compound & space group & system & functional & remark & result & lab value \\
\hline
rhombohedral LaGaO3 & R-3c & +5.4% shear strain between [0001] and [1-100] & WC & - & hole mass (harmonic mean over directions) 1.250 m_e & - \\
LiH$_3$O$_2$ & C2/m & (001) in-plane biaxial strain of -1.5% & rev-vdW-DF2 & doubtful & hole mass (harmonic mean over directions) 3.272 m_e & - \\
Ga4Al3As7 & C2 & C2 order with 62% unlike pairs & DFT-PBEsol & - & hole mass (harmonic mean over directions) 0.145 m_e & - \\
Sc4In3N7 & I4/mmm & +1% biaxial strain in the (001) plane, other dimensions held & DFT-r2SCAN & - & hole mass (harmonic mean over directions) 0.517 m_e; energy relative to the unstrained cell 3.043 meV/atom; mean in-plane stress, positive in tension 4.403 GPa & - \\
cadmium silicon diphosphide chalcopyrite & - & (001) in-plane biaxial strain of -0.75% & DFT (LDA) & - & hole mass (harmonic mean over directions) 0.263 m_e & unstrained CdSiP2 (chalcopyrite, I-42d): hole mass 0.7 m_e \\
C6H6O4 & P21 & - & r2SCAN+D3(BJ) & doubtful: the cell isn't fully relaxed & hole mass (harmonic mean over directions) 3.948 m_e & - \\
ZnCdGe2P2As2 & C2 & +3% shear strain between [010] and [100] & DFT-r2SCAN & - & hole mass (harmonic mean over directions) 0.152 m_e; energy relative to the unstrained cell 3.464 meV/atom; shear stress 1.639 GPa & - \\
Si$_2$H$_2$Cl$_4$ & P2$_1$/c & ε = +1.5% along [001], all other strain components zero & rVV10 & doubtful & hole mass (harmonic mean over directions) 2.726 m_e & - \\
SrCaPb$_2$Se$_4$ & Imma & - & DFT-r2SCAN & doubtful & hole mass (harmonic mean over directions) 0.625 m_e & - \\
KAsO3 & Immm & - & mBEEF & doubtful & hole mass (harmonic mean over directions) 2.917 m_e & - \\
C$_3$H$_5$NTe$_2$ & P$\bar{1}$ & - & TASK & doubtful & hole mass (harmonic mean over directions) 2.248 m_e & - \\
LuAgMo$_2$O$_8$ & P$\bar{3}$m1 & under an applied pressure of 10 GPa & DFT-r2SCAN & - & hole mass (harmonic mean over directions) 4.085 m_e & - \\